TaPd (P4/mmm) was studied in LDA (remark: doubtful: it includes the strain energy of another functional's geometry), where its formation energy per atom equals -0.32 eV per atom.

ScZrN2 (R-3m) was studied in PET-OMAD-S (machine-learned potential), where its formation energy per atom equals -2.08 eV per atom.

Within r2SCAN+rVV10, tetragonal Hf₃Se₂ (I4/mmm) (remark: doubtful: it includes the strain energy of another functional's geometry) is found to have a formation energy per atom of -1.09 eV per atom.

Within PBEsol, orthorhombic BaSrPd₂Pb₆ (Amm2) is found to have a formation energy per atom of -0.44 eV per atom.

Within PET-OMat-S (machine-learned potential), orthorhombic Cs₂K₂TeSe (Imma) is found to have a formation energy per atom of -1.06 eV per atom.

Within PET-OMat-S+D3(BJ) (machine-learned potential), a two-dimensional (2D) nanosheet of orthorhombic Ga₄Se₃S (Pmc2₁) (1-layer slab) is found to have a formation energy per atom of -0.54 eV per atom.

orthorhombic GdYSc₂O₆ (Pmn2₁) was studied in PBEsol, where its formation energy per atom equals -3.62 eV per atom.

Within rVV10, a sheet of TiCo2Se3 (P21/m) (1 layer) is found to have a formation energy per atom of -0.43 eV per atom.

Ti2TaW2Mo4 (C2/m) was studied in PBEsol, where its formation energy per atom equals -0.13 eV per atom.

triclinic KRb₂Pb₂Cl₈ (P-1) was studied in PBEsol, where its formation energy per atom equals -1.44 eV per atom.

tetragonal Nb₂RhCo (P4/mmm) was studied in r2SCAN+rVV10, where its formation energy per atom equals -0.19 eV per atom.

orthorhombic CdSnAsSb (I2₁2₁2₁) was studied in TM (remark: doubtful: it includes the strain energy of another functional's geometry), where its formation energy per atom equals 0.01 eV per atom.

Within mBEEF, hexagonal YZr₃ (P6₃/mmc) (remark: doubtful: it includes the strain energy of another functional's geometry) is found to have a formation energy per atom of 0.06 eV per atom.

Within r2SCAN+rVV10, orthorhombic Ti₃MoCo₂Ge₃ (Amm2) is found to have a formation energy per atom of -0.56 eV per atom.

monoclinic Co₃SiGe₃ (Cm) was studied in PBEsol, where its formation energy per atom equals -0.27 eV per atom.

C40 VGe₂ was studied in r²SCAN, where its formation energy per atom equals -0.13 eV per atom.